First-principles data

According to DFT (r2SCAN), Hf₂B₂N in No. 194 has a magnetic moment of 0.00 μB per atom. According to DFT (r2SCAN), Zr₃B₄N in No. 187 has a magnetic moment of 0.00 μB per atom. According to r2SCAN+U, Cr₃BO₆ in No. 62 (remark: the magnetic order is undecided) has a magnetic moment of 0.00 μB per atom. At the DFT (r2SCAN) level, Ca2LaBiGe2O9 in P21/c shows a magnetic moment of 0.00 μB per atom.